Simulation summary

r2SCAN+U gives PuV3O9 (space group C2/c) a net magnetic moment μ of 0.38 μB/atom.
r2SCAN+rVV10 predicts that C12H12O2 (space group P21/c) has a formation enthalpy of -0.16 eV/atom.
r2SCAN predicts that Y3MgCuAu2In2 (space group Amm2) has an In 5s orbital occupancy per atom of 1.2, an occupied In 5s band centre relative to EF of -5.86 eV, an In 5p orbital occupancy per atom of 2.6 and an occupied In 5p band centre relative to EF of -2.52 eV.
r2SCAN+rVV10 predicts that C16H12N4O4Zn (space group C2/c) has an elastic stiffness C44 of 5.3 GPa, an elastic stiffness C55 of 16.1 GPa, an elastic stiffness C66 of 11.1 GPa, an elastic stiffness C15 of -5.0 GPa, an elastic stiffness C25 of 9.6 GPa and an elastic stiffness C35 of 5.1 GPa.
r2SCAN+rVV10 gives Cs2TlIn3I6 (space group C2/m) an occupied In 5s band center relative to the valence band maximum of -2.81 eV, an In 5p orbital occupancy per atom of 1.0, an I 5p orbital occupancy per atom of 5.4 and an occupied I 5p band center relative to the valence band maximum of -1.84 eV.
r2SCAN gives Y3Ni4 (space group Immm) an absorption cross section per unit volume of a small sphere in water from 400 to 700 nm of 15 μm²/μm³ and an absorption cross section per unit volume of a small sphere in water from 700 to 1350 nm of 4.8 μm²/μm³.
r2SCAN gives Sc2WMn3 (space group C2/m) a net magnetic moment μ of 0.00 μB/atom.
HSE06 gives CuClF10 (space group P21/c) a computed band-gap energy of 1.82 eV.
r2SCAN+rVV10 predicts that Ti(H2PO4)(PO4) (space group P21/c) has a mean Ti Bader volume of 6.7 Å3, a mean H Bader volume of 1.8 Å3, a mean P Bader volume of 2.8 Å3 and a mean O Bader volume of 15.9 Å3.
r2SCAN gives Pd6PtAl (space group P4/mmm) a mean atomic volume of 14.8 Å³ per atom.
r2SCAN+U predicts that CaNbWO6 (space group Pc) has an electron effective mass along a of 1.9 m_0, an electron mass parallel to the b-axis of 2.5 m_0 and an electron effective mass perpendicular to the ab plane of 13 m_0.
r2SCAN predicts that YNi2Sn2 (space group C2/m) has a wavelength of the reflectance dip of 570 nm and a reflectance at the local minimum of the reflection spectrum of 42 %.
r2SCAN gives Ba2PdPt3Ge4 (space group P-4m2) a mean Bader charge on barium atoms of 1.29 e, a mean Bader charge on palladium atoms of -0.46 e, a mean Bader charge on platinum atoms of -1.03 e and a mean Bader charge on germanium atoms of 0.24 e.
r2SCAN gives Mg3Bi (space group I4/mmm) a Bi 6s orbital occupancy per atom of 1.9, an occupied Bi 6s band centre relative to EF of -11.50 eV, a Bi 6p orbital occupancy per atom of 4.5 and an occupied Bi 6p band centre relative to EF of -3.36 eV.
r2SCAN+rVV10 predicts that Rb2BiHBr6 (space group Cm) has a Rb 4p orbital occupancy per atom of 6.0, an occupied Rb 4p band center relative to the valence band maximum of -9.60 eV, a Bi 6s orbital occupancy per atom of 2.0, an occupied Bi 6s band center relative to the valence band maximum of -9.35 eV, a Bi 6p orbital occupancy per atom of 2.1 and a H 1s orbital occupancy per atom of 0.6.
r2SCAN predicts that Zr4Al (space group I4/m) has a (ρλ)_max (worst transport axis) of 14.5 ×10⁻¹⁶ Ω m².
r2SCAN predicts that La2CrN4 (space group Pnma) has a rate of change of the band gap with pressure of -0.4 meV/GPa, a computed derivative of the band gap with respect to ln V of 0.05 eV, a computed V(∂Eg^dir/∂V) of 0.45 eV and a bulk modulus (K) of 116 GPa.
r2SCAN gives NaLuCu2P2 (space group P-3m1) an ε1 at 633 nm of 18 and an imaginary dielectric function ε2(633 nm) of 13.
r2SCAN+rVV10 predicts that Pb2GeCl6 (space group P21/c) has a Cl 3p orbital occupancy per atom of 5.4 and an occupied Cl 3p band center relative to the valence band maximum of -2.61 eV.
r2SCAN gives La2MgP2 (space group P4/mbm) a (ρλ)_max (worst transport axis) of 93.0 ×10⁻¹⁶ Ω m².
r2SCAN shifted to the HSE06 gap gives InPa(BO3)2 (space group C2/c) an optical absorption edge at 1 μm⁻¹ (direct transitions only) of 3.11 eV, a computed optical absorption onset relative to Eg of 0.08 eV, an optical absorption edge at 10 μm⁻¹ (direct transitions only) of 3.50 eV, an α_direct at λ = 589 nm of 0.00 per μm and an ideal PCE at 0.5 μm absorber thickness (direct transitions only) of 3.4 %.
r2SCAN+U+rVV10 gives Fe(BF4)2 (space group C2/m) a G-modulus of 11.2 GPa, a modulus of elasticity of 28.6 GPa, a Poisson ratio of 0.28, a ρ_calc of 3.06 g/cm³, a bulk modulus (K) of 14.9 GPa and an A^U of 5.3.
r2SCAN+rVV10 predicts that Cs4Y3UTe8 (space group R-3m) has a mean Cs Bader volume of 40.1 Å3, a mean Y Bader volume of 16.9 Å3, a mean U Bader volume of 24.5 Å3 and a mean Te Bader volume of 49.6 Å3.
r2SCAN predicts that LaNb2O6Cl (space group Pnma) has a K/G of 1.79, a longitudinal wave velocity of 6.26 km/s, a transverse speed of sound of 3.54 km/s, an average sound velocity of 3.94 km/s, a Debye temperature of 475 K and a κ_min of 1.2 W/m·K.